DFT results

Compound & Space group & System & Method & Remark & Result \\
\hline
rutile TiO2 & P42/mnm & Hg on Ti's site, charge -1, spin 1/2, about Ci symmetry, nucleus: O with 2 Ti at 1.93 to 1.94 Å and 1 Hg at 2.13 Å, 2.13 Å from the atom with the most spin, mean of 2 alike & DD-PBE0 on HSE06 geometries & this charge is never the stable one & isotropic part of the ¹⁷O hyperfine tensor -36.3 MHz; anisotropic part b of the ¹⁷O hyperfine interaction (A∥ = a_iso + 2b) -34.6 MHz; C_Q(¹⁷O) -6.50 MHz; Voronoi atomic spin population ρ 0.212 electrons \\
polar orthorhombic (Pca21) HfO2 with uncompensated vacancies on 3.12% of the O sites & - & (111) film at +2% biaxial strain, Hf32O62 cell, uniform polarization reversal through the tetragonal structure & HSE06 on r2SCAN+rVV10 geometries & the tetragonal structure is distorted & calculated band-gap energy (at the transition state) 2.26 eV \\
bare (0001) β-Si₃N₄ & - & C atom (in C2H5; bonded to 2 H and C, and to Si of the surface; one of 2 alike) of reacted GaEt3 (split into C2H5Ga (on N) and 2 × C2H5 (on Si)), coverage 0.67 per nm² & r2SCAN ΔSCF on r2SCAN+rVV10 geometries & not checked against measurements; the surface is metastable, as it has a lower form; other products may be lower & C 1s core-level shift vs. C bonded to 2 H, C and Ga in gas-phase GaEt3 -0.36 eV; ΔE_i for C 1s relative to C bonded to 2 H, C and Ga in gaseous GaEt3 0.66 eV; final-state (screening) part of the C 1s shift (relative to C bonded to 2 H, C and Ga in gaseous GaEt3) -1.02 eV \\
sapphire (aluminum oxide) & - & (C_O–Hf_Al) defect complex, charge 0, C1 symmetry & HSE06 at r2SCAN's lattice & - & interatomic distance d_C–Al from the defect C, averaged over 2 adjacent Al atoms 1.916 Å \\
O vacancy near the amorphous HfO₂/amorphous Al₂O₃ interface & - & 3.0 Å into the amorphous Al2O3 from interface 1, at a site bonded to 3 Al & DFT (r2SCAN) & one site in one model; the glass itself may hold the carrier; a lower structure may be missing; the same calculation in HSE06 missed its lab check & thermodynamic transition level ε(+2/0) relative to the valence band maximum of amorphous HfO₂ 3.51 eV \\
a free-standing (111) film of 5 cation layers cut from non-polar orthorhombic (Pbcn) HfO2 & - & indexed on a 4.9 × 5.7 × 5.2 Å cell, with 2 H2O taken up on each face per 48 Å² cell & r2SCAN on r2SCAN+rVV10 geometries & the same calculation in r2SCAN+rVV10 missed its lab check; the bare film is only metastable; it may have no barrier to the lower form; only metastable & E_ads per H₂O on the clean slab (negative if exothermic) -1.864 eV \\
IrAl₃ (112̄0) surface & P6₃/mmc, #194 & Na3As-type structure, 17.1 Å slab, relaxed in the 1×1 cell, cut between atomic planes 2.13 Å apart, with Ir and Al outermost on both sides, for the Ir atom 0.31 Å below the outermost atom & DFT (r2SCAN) & - & atomic displacement along the outward surface normal from the bulk-truncated position -0.17 Å; displacement parallel to the surface from the ideal bulk site 0.03 Å; Bader charge -4.46 e; closest Ir-Al contact 2.358 Å \\
m-zirconium dioxide & - & Tc_Zr center, charge -1, spin 1, about C1 symmetry, nucleus: Tc with 6 O at 2.00 to 2.22 Å, part of the defect and with the most spin & r2SCAN on HSE06 geometries & transition-metal guests' couplings missed their lab check; the orbital term is left out, and may be large & isotropic hyperfine coupling constant a_iso of ⁹⁹Tc -357 MHz; ⁹⁹Tc dipolar hyperfine constant b (A∥ = a + 2b) 68.2 MHz \\